According to PBE, the (11-20) surface of ordered CdSe₀.₅Te₀.₅ [R3m] (11.1 Å thick) has a calculated Eg^dir of 1.226 eV.

According to PBE, the (100) surface of Au₂LaSi₂ [I4/mmm] (8.8 Å thick) has a ⟨dNN⟩ of 2.630 Å, a slab thickness between the outermost nuclei of 6.729 Å and a minimum atomic pair distance r_min of 2.386 Å.